Formula  Symmetry  Case  Method  Density of states N(E) averaged over approximately EF ± 0.2 eV [states/eV per atom]  Spin polarization near the Fermi level [%]  Largest local spin magnetic moment μ_spin [μ_B]
hcp nickel  P63/mmc, No. 194  (10-10) surface plane, 4.3 Å film  LDA  2.119  -82.92  0.772